{"formula": "ilmenite-type VCuO3", "sg": "R-3, no. 148", "case": "H interstitial (H_i)", "xc": "the study of a defect (r²SCAN, against HSE06's band edges)", "formation energy of the defect with the Fermi level at mid-gap, under growth conditions that favour it [eV]": 0.88}
{"formula": "GeS2", "sg": "P4_2/nmc, no. 137", "case": "N replacing S (N_S)", "xc": "the study of a defect (r²SCAN+rVV10, against HSE06's band edges, with one trapped carrier's self-interaction removed)", "formation energy of the defect with the Fermi level at mid-gap, under growth conditions that favour it [eV]": 2.63}
{"formula": "Ti5BaO11", "sg": "P2_1/c, no. 14", "case": "vanadium replacing Ti", "xc": "the study of a defect (r²SCAN, against HSE06's band edges)", "formation energy of the defect with the Fermi level at mid-gap, under growth conditions that favour it [eV]": -0.34}
{"formula": "AlBeHgCuTe4", "sg": "Pc, no. 7", "case": "H interstitial (H_i)", "xc": "the study of a defect (r²SCAN+rVV10, against HSE06's band edges)", "formation energy of the defect with the Fermi level at mid-gap, under growth conditions that favour it [eV]": 1.52}
{"formula": "SiSe2", "sg": "Ibam, no. 72", "case": "B replacing Si (B_Si)", "xc": "the study of a defect (r²SCAN+rVV10, against HSE06's band edges, with one trapped carrier's self-interaction removed)", "formation energy of the defect with the Fermi level at mid-gap, under growth conditions that favour it [eV]": 0.68}
{"formula": "BiInB2O6", "sg": "R-3, no. 148", "case": "Be replacing B (Be_B)", "xc": "the study of a defect (r²SCAN, against HSE06's band edges)", "formation energy of the defect with the Fermi level at mid-gap, under growth conditions that favour it [eV]": 0.28}
{"formula": "Be7Si7B2As16", "sg": "P-4, no. 81", "case": "H interstitial (H_i)", "xc": "the study of a defect (r²SCAN, against HSE06's band edges)", "formation energy of the defect with the Fermi level at mid-gap, under growth conditions that favour it [eV]": 1.46}
{"formula": "BeAgNaSiS4", "sg": "I-4, no. 82", "case": "P replacing S (P_S)", "xc": "the study of a defect (r²SCAN, against HSE06's band edges, with one trapped carrier's self-interaction removed)", "formation energy of the defect with the Fermi level at mid-gap, under growth conditions that favour it [eV]": 1.79}
{"formula": "HgBe2Te3", "sg": "Pmn21", "case": "As on Te's site", "xc": "the study of a defect (r²SCAN+rVV10, against HSE06's band edges)", "formation energy of the defect with the Fermi level at mid-gap, under growth conditions that favour it [eV]": -0.35}
{"formula": "Tl2CaSe2", "sg": "P-3m1", "case": "interstitial H", "xc": "the study of a defect (r²SCAN+rVV10, against HSE06's band edges)", "formation energy of the defect with the Fermi level at mid-gap, under growth conditions that favour it [eV]": 1.40}
{"formula": "AgPHSF", "sg": "P2_1/c, no. 14", "case": "Pd replacing Ag (Pd_Ag)", "xc": "the study of a defect (r²SCAN, against HSE06's band edges)", "formation energy of the defect with the Fermi level at mid-gap, under growth conditions that favour it [eV]": 1.54}
{"formula": "SnMgN2", "sg": "Pna2_1, no. 33", "case": "Al replacing Sn (Al_Sn)", "xc": "the study of a defect (r²SCAN+rVV10, against HSE06's band edges, with one trapped carrier's self-interaction removed)", "formation energy of the defect with the Fermi level at mid-gap, under growth conditions that favour it [eV]": 1.42}
{"formula": "SiI3", "sg": "Pnma, no. 62", "case": "H interstitial (H_i)", "xc": "the study of a defect (r²SCAN+rVV10, against HSE06's band edges)", "formation energy of the defect with the Fermi level at mid-gap, under growth conditions that favour it [eV]": 2.10}
{"formula": "HgZnBe2Te4", "sg": "P2221", "case": "interstitial H", "xc": "the study of a defect (r²SCAN+rVV10, against HSE06's band edges)", "formation energy of the defect with the Fermi level at mid-gap, under growth conditions that favour it [eV]": 1.85}
{"formula": "Hf3GeO8", "sg": "I-42m, no. 121", "case": "O vacancy (V_O)", "xc": "the study of a defect (r²SCAN, against HSE06's band edges)", "formation energy of the defect with the Fermi level at mid-gap, under growth conditions that favour it [eV]": 1.48}
{"formula": "ZnMgO2", "sg": "Pna2_1, no. 33", "case": "H interstitial (H_i)", "xc": "the study of a defect (r²SCAN, against HSE06's band edges)", "formation energy of the defect with the Fermi level at mid-gap, under growth conditions that favour it [eV]": 0.79}
{"formula": "ZnMgSe4", "sg": "P2_1/c, no. 14", "case": "H interstitial (H_i)", "xc": "the study of a defect (r²SCAN, against HSE06's band edges)", "formation energy of the defect with the Fermi level at mid-gap, under growth conditions that favour it [eV]": 1.39}
{"formula": "normal spinel Al2MgO4", "case": "Na interstitial (Na_i)", "xc": "the study of a defect (r²SCAN, against HSE06's band edges)", "formation energy of the defect with the Fermi level at mid-gap, under growth conditions that favour it [eV]": 2.23, "mid-gap formation enthalpy ΔH_f of the Na interstitial (Δμ_Na = 0 relative to the element) [eV]": 2.19}
{"formula": "Sr3Pb2SnTe6", "sg": "C2/m", "case": "interstitial H", "xc": "the study of a defect (r²SCAN, against HSE06's band edges)", "formation energy of the defect with the Fermi level at mid-gap, under growth conditions that favour it [eV]": 1.68}
{"formula": "CsLi3MgTe3", "sg": "Cmme", "case": "Sb on Te's site", "xc": "the study of a defect (r²SCAN+rVV10, against HSE06's band edges)", "formation energy of the defect with the Fermi level at mid-gap, under growth conditions that favour it [eV]": 0.17}
{"formula": "CaMgSnTe3", "sg": "P3m1", "case": "interstitial H", "xc": "the study of a defect (r²SCAN+rVV10, against HSE06's band edges)", "formation energy of the defect with the Fermi level at mid-gap, under growth conditions that favour it [eV]": 1.47}
{"formula": "chalcopyrite BeGeAs2", "case": "Ga replacing Ge (Ga_Ge)", "xc": "the study of a defect (r²SCAN, against HSE06's band edges)", "formation energy of the defect with the Fermi level at mid-gap, under growth conditions that favour it [eV]": -0.19}
{"formula": "GeO", "sg": "P2_12_12_1, no. 19", "case": "Ga replacing Ge (Ga_Ge)", "xc": "the study of a defect (r²SCAN, against HSE06's band edges)", "formation energy of the defect with the Fermi level at mid-gap, under growth conditions that favour it [eV]": 0.88}
{"formula": "Al2CdO4", "sg": "Pnma, no. 62", "case": "F interstitial (F_i)", "xc": "the study of a defect (r²SCAN, against HSE06's band edges)", "formation energy of the defect with the Fermi level at mid-gap, under growth conditions that favour it [eV]": 4.26, "mid-gap formation enthalpy ΔH_f of the F interstitial (Δμ_F = 0 relative to the element) [eV]": 1.22}
{"formula": "Mo3Nb4Rb4O14", "sg": "P-6, no. 174", "case": "H interstitial (H_i)", "xc": "the study of a defect (r²SCAN, against HSE06's band edges)", "formation energy of the defect with the Fermi level at mid-gap, under growth conditions that favour it [eV]": 2.20}
{"formula": "KSiB3", "sg": "R-3m, no. 166", "case": "H interstitial (H_i)", "xc": "the study of a defect (r²SCAN+rVV10, against HSE06's band edges)", "formation energy of the defect with the Fermi level at mid-gap, under growth conditions that favour it [eV]": 1.80}
{"formula": "Sc2YSbO7", "sg": "Cmcm, no. 63", "case": "Cl interstitial (Cl_i)", "xc": "the study of a defect (r²SCAN, against HSE06's band edges)", "formation energy of the defect with the Fermi level at mid-gap, under growth conditions that favour it [eV]": 5.94, "mid-gap formation enthalpy ΔH_f of the Cl interstitial (Δμ_Cl = 0 relative to the element) [eV]": 4.74}
{"formula": "Be2Si2SbAs3", "sg": "C2, no. 5", "case": "H interstitial (H_i)", "xc": "the study of a defect (r²SCAN, against HSE06's band edges)", "formation energy of the defect with the Fermi level at mid-gap, under growth conditions that favour it [eV]": 1.85}
{"formula": "Zn2Al2Se5", "sg": "Cc", "case": "As on Se's site", "xc": "the study of a defect (r²SCAN, against HSE06's band edges)", "formation energy of the defect with the Fermi level at mid-gap, under growth conditions that favour it [eV]": 0.94}
{"formula": "AlAuTe2", "sg": "I-42d, no. 122", "case": "H interstitial (H_i)", "xc": "the study of a defect (r²SCAN+rVV10, against HSE06's band edges)", "formation energy of the defect with the Fermi level at mid-gap, under growth conditions that favour it [eV]": 1.49}
{"formula": "AlGaSc2Te6", "sg": "Pmn2_1, no. 31", "case": "Zn replacing Ga (Zn_Ga)", "xc": "the study of a defect (r²SCAN, against HSE06's band edges)", "formation energy of the defect with the Fermi level at mid-gap, under growth conditions that favour it [eV]": -0.04}
{"formula": "Cs6Pb6Ti4Si2O21", "sg": "P-31m", "case": "Ba on Cs's site", "xc": "the study of a defect (r²SCAN, against HSE06's band edges, with one trapped carrier's self-interaction removed)", "formation energy of the defect with the Fermi level at mid-gap, under growth conditions that favour it [eV]": 0.18}